First-principles data

[hybrid DFT (HSE06)] GaN, (Mn_Ga + O_N) complex, charge 0, spin 5/2, about Cs symmetry, nucleus: Ga with 4 N at 1.91 to 1.96 Å, 3.16 Å from the atom with the most spin, mean of 2 alike (remark: the isotropic part lacks core polarization): gallium-69 contact hyperfine constant = 7.36 MHz, axial hyperfine coupling constant b of ⁶⁹Ga (with A∥ = a + 2b) = 0.62 MHz
[DD-PBE0 on HSE06 geometries] beta-Ga2O3 [No. 12], (Ti_Ga + v_Ga) complex, charge +1, spin 1/2, on the Ga site with 4 O at a mean 1.84 Å and the Ga site with 4 O at a mean 1.84 Å, about C2 symmetry, nucleus: Ga with 6 O at 1.92 to 2.10 Å, 1.99 Å from the atom with the most spin, mean of 4 alike (remark: the ground state is unsure; may be spin-contaminated; the isotropic part lacks core polarization): gallium-69 contact hyperfine constant = -80.9 MHz, axial hyperfine coupling constant b of ⁶⁹Ga (with A∥ = a + 2b) = -0.75 MHz
[DD-PBE0 on HSE06 geometries] GaAs, (N_As + S_As) complex, charge 0, spin 1/2, about Cs symmetry, nucleus: Ga with 4 As at 2.45 to 2.47 Å, 7.57 Å from the atom with the most spin (remark: this charge is never the stable one; probably depends on the cell's size; rough, as it's sensitive to the k-mesh; the isotropic part lacks core polarization): gallium-69 contact hyperfine constant = 103 MHz, axial hyperfine coupling constant b of ⁶⁹Ga (with A∥ = a + 2b) = 1.80 MHz
[DD-PBE0 on HSE06 geometries] alpha-Al2O3, (Cl_O + Ga_Al) complex, charge +2, spin 1/2, about C1 symmetry, nucleus: Ga with 4 O at 1.80 to 2.11 Å and 1 Cl at 2.33 Å, part of the defect, 2.63 Å from the atom with the most spin (remark: the isotropic part lacks core polarization): gallium-69 contact hyperfine constant = -21.6 MHz, axial hyperfine coupling constant b of ⁶⁹Ga (with A∥ = a + 2b) = 0.59 MHz